DFT results

YRh2NiB [P4/mmm], +1% uniaxial strain along [100] by LAK => theoretical band gap 0.00 eV
Sr2CN2F2 [P-3m1, No. 164], +1% uniaxial strain along [1-100], other dimensions held by HSE06 => theoretical band gap 4.92 eV
YNb2Ni2 [I4/mmm, No. 139] by PBEsol => theoretical band gap 0.00 eV
TaW5 [Cmmm], -3.6% uniaxial strain along [001], other dimensions held by HISS => theoretical band gap 0.00 eV
WAlSe4 [Cmmm, No. 65] by HSE06 => theoretical band gap 0.00 eV
silicon diselenide [I-42d, No. 122], +2.4% biaxial strain in the (001) plane by WC => theoretical band gap 2.31 eV; vs lab value: unstrained SiSe2 (phase not stated): band gap = 2.4 eV
V5Ge [Cmmm, No. 65], at 15 GPa by r2SCAN => theoretical band gap 0.00 eV
In3Ga2P2Sb3 [R3m, No. 160], +1% uniaxial strain along [0001] by r2SCAN+D4 => theoretical band gap 0.00 eV
CaMgAu2 [P4/mmm, No. 123], +2.4% shear strain between [100] and [001] by MGGAC => theoretical band gap 0.00 eV
In2Ga3N3Bi2 [R3m, No. 160] by r2SCAN+SOC => theoretical band gap 0.00 eV
LaTi2Ir2 [Fmmm] by HSE06 => theoretical band gap 0.00 eV
AgIn2Sn [Cm] by HSE06 => theoretical band gap 0.00 eV
HfPd5 [Cmmm] by r2SCAN => theoretical band gap 0.00 eV
InTi2Mo [P4/mmm] by PBEsol => theoretical band gap 0.00 eV
Ba2CuAuO4 [P4/mmm, No. 123], -3% biaxial strain in the (100) plane by PBEsol+D3(BJ) => theoretical band gap 0.00 eV
SrCaSn [F-43m, No. 216] by LDA => theoretical band gap 0.50 eV